compound; space group; theory; result
CaF2-type NiSi2; -; LDA; net magnetic moment μ 0.0 μB/atom
β-HgS(2 1 1) surface; -; r2SCAN; surface energy γ 0.2 J m-2
Sc15C19; P4/mnc, No. 128; r2SCAN; formation energy -0.6 eV per atom
NbSnO4(1 0 0) surface; C2/c, No. 15; r2SCAN; ionization potential 5.4 eV